{"compound": "La23TcO25(O2)11F", "space_group": "Pm", "method": "r²SCAN", "enthalpy of formation [eV/atom]": -3.07}
{"compound": "NiO3Te", "space_group": "Pnma", "system": "start: r²SCAN", "method": "spin-polarised G0W0@r²SCAN", "E(lowest empty d) − E_CBM (G0W0, r2SCAN starting point) [eV]": 0.00}
{"compound": "rhombohedral Sb2Te3", "space_group": "R-3m", "method": "rev-vdW-DF2", "volumetric mass density [g/cm³]": 6.34, "E_hull (compound itself excluded from the hull) [meV/atom]": -31, "N(EF) [per eV per atom]": 0.00, "measured": "density = 6.5 g/cm³ (rhombohedral)"}
{"compound": "LuV6S8", "space_group": "P2/m", "method": "r²SCAN", "atomic volume [Å3/atom]": 17.4}
{"compound": "AlBN2", "space_group": "Pna2_1", "system": "(110) facet", "method": "r²SCAN", "ionisation energy [eV]": 6.56}
{"compound": "Ni7Pt48Y2Zn7", "space_group": "Fm-3m", "method": "r²SCAN", "volumetric mass density [g/cm³]": 18.10, "E_hull (compound itself excluded from the hull) [meV/atom]": 28, "cohesive energy [eV/atom]": 5.37, "N(EF) [per eV per atom]": 0.88}
{"compound": "Cu2IrZn", "space_group": "C2/m", "system": "(10-1) facet", "method": "r²SCAN", "work function Φ [eV]": 4.99}
{"compound": "MoO3Tl", "space_group": "Pm-3m", "method": "r²SCAN+rVV10", "enthalpy of formation [eV/atom]": -1.73}
{"compound": "LiCu2SbS4", "space_group": "I-42m", "system": "(001) surface", "method": "r²SCAN+rVV10", "ionisation energy [eV]": 5.27}
{"compound": "In2O5Ti", "space_group": "Pnma", "system": "ion: O, by: vacancy, directions: 1", "method": "a learned potential (on structures that it relaxed and DFT didn't)", "Em(V_O) along the lowest-barrier path (MLIP) [eV]": 0.81}
{"compound": "Cr3O16Sb5", "space_group": "Cc", "method": "r²SCAN+U", "volumetric mass density [g/cm³]": 6.23, "E_hull (compound itself excluded from the hull) [meV/atom]": 17}
{"compound": "β1-AlCu3", "system": "(111) facet", "method": "r²SCAN", "surface energy σ [J m-2]": 1.84}